DFT results

Na2HgO2 [I4/mmm] by r²SCANh -> magnetic moment 0.00 μB/atom
SrZr2SnS6 [P21/m] by r2SCAN meta-GGA -> magnetic moment 0.00 μB/atom
potassium beryllium arsenide KBe4As3 [P4/mmm, no. 123] by r²SCAN+rVV10 -> magnetic moment 0.00 μB/atom
strontium lanthanum vanadium oxide Sr2LaVO6 [Cmc21, no. 36] by r2SCAN meta-GGA -> magnetic moment 0.00 μB/atom
potassium sodium fluoride KNaF2 [Pnma, no. 62] by r2SCAN meta-GGA -> magnetic moment 0.00 μB/atom
barium strontium iodide Ba2SrI6 [P-3, no. 147] by r²SCAN+rVV10 -> magnetic moment 0.00 μB/atom
manganese iron hydride Mn4FeH [I4/m, no. 87] by r2SCAN meta-GGA -> magnetic moment 0.00 μB/atom
CO2 [Cmce] by PBE0 -> magnetic moment 0.00 μB/atom
ilmenite-type MgSnO3 [R-3, no. 148] by r²SCANh -> magnetic moment 0.00 μB/atom
LiBePS4 [I-4] by r²SCAN+rVV10 -> magnetic moment 0.00 μB/atom
NbV6Os [Pm-3] by r2SCAN meta-GGA -> magnetic moment 0.00 μB/atom
BaReO3Cl3 [Pc, no. 7] by r²SCAN+rVV10 -> magnetic moment 0.00 μB/atom
thallium molybdenum chloride Tl3MoCl5 [P21/m, no. 11] by r²SCAN+U+rVV10 -> magnetic moment 0.00 μB/atom
C3HS5Cl [P1, no. 1] by r2SCAN meta-GGA -> magnetic moment 0.00 μB/atom
Na2RuNbO6 [R-3] by r²SCAN+rVV10 -> magnetic moment 0.00 μB/atom
LiRuZn2 intermetallic [Fm-3m, no. 225] by r2SCAN meta-GGA -> magnetic moment 0.00 μB/atom
K2Cu(CO3)2 [C2/m, no. 12] by r2SCAN meta-GGA -> magnetic moment 0.09 μB/atom
aluminum vanadium oxide AlVO4 [F-43m, no. 216] by DFT (PBE) -> magnetic moment 0.00 μB/atom
calcium nickel carbide CaNiC2 [P1, no. 1] by DFT (PBE) -> magnetic moment 0.00 μB/atom
NaZn(SO4)F [C2/c, no. 15] by HSE06 hybrid DFT -> magnetic moment 0.00 μB/atom
GdOs2 intermetallic [P63/mmc, no. 194] by DFT (PBE) -> magnetic moment 2.27 μB/atom [experiment: saturation moment per atom = 2.23 μB (MgZn2 type, 0 K)]
TiRu2Zn intermetallic [Fm-3m, no. 225] by r2SCAN meta-GGA -> magnetic moment 0.00 μB/atom
cesium potassium arsenide CsK2As [P4/mmm, no. 123] by DFT (PBE) -> magnetic moment 0.00 μB/atom
RuPt2Al3 intermetallic [P-3m1, no. 164] by r2SCAN meta-GGA -> magnetic moment 0.00 μB/atom